First-principles data

| Formula | Symmetry | Functional | Remark | Result |
|---|---|---|---|---|
| CsGdZnO3 | Cmcm | r2SCAN | - | net magnetization 0.00 μB per atom |
| Mn3WO6 | R-3 | r2SCAN+U | - | B0 138 GPa |
| ZrFeNiAl | F-43m | r2SCAN | - | B0 143 GPa |
| Er2Zn17 | R-3m | r2SCAN | - | Drude plasma frequency 4.35 eV; rms band velocity at the Fermi level 7.43 ×10⁵ m/s; ρ0 × λ 20.1 ×10⁻¹⁶ Ω m²; smallest principal plasma frequency 4.30 eV; maximum Drude plasma frequency 4.47 eV; figure of merit ρλ along the optimal transport axis 19.7 ×10⁻¹⁶ Ω m² |
| Ba3AlP3 | P21/c | r2SCAN + SOC | - | valence-band spin splitting 0.00 meV; linear-in-k valence-band spin-splitting parameter 0.00 eV Å; conduction-band spin splitting 0.00 meV; k-linear conduction-band spin-splitting coefficient 0.00 eV Å |
| La2Pd6B | P-3m1 | r2SCAN | - | formation energy per atom -0.72 eV/atom |
| Sr5Pu3O12 | Amm2 | r2SCAN+U | - | atomic volume 15.8 Å^3/atom |
| Ba2La4Bi3N2 | I4/mmm | r2SCAN+rVV10 | - | interband ε2 averaged over 800–2500 nm 3.7 |
| CuAu5In2 | Pbam | r2SCAN | - | spectral reflectance R(λ) at 450 nm 64 %; spectral reflectance R(λ) at 550 nm 71 %; spectral reflectance R(λ) at 633 nm 75 %; spectral reflectance R(λ) at 650 nm 75 % |
| Ba2RuCuN | P4/mmm | r2SCAN+rVV10 | - | second-order elastic constant C11 104 GPa; second-order elastic constant C12 22.2 GPa; second-order elastic constant C13 22.8 GPa; second-order elastic constant C33 298 GPa; second-order elastic constant C44 15.2 GPa; second-order elastic constant C66 16.3 GPa |
| Y3Mg2Au4 | Amm2 | r2SCAN | metallic, and in good metals electrons carry most of the heat | Pugh ratio (K/G) 3.15; longitudinal elastic wave velocity (vl) 3.63 km s⁻¹; shear sound velocity 1.71 km s⁻¹; Debye velocity 1.93 km s⁻¹; T_Debye 205 K; minimum phonon thermal conductivity 0.50 W/(m K) |
| PdAu2 | I4/mmm | r2SCAN | - | nearest-neighbour Pd–Au distance 2.81 Å |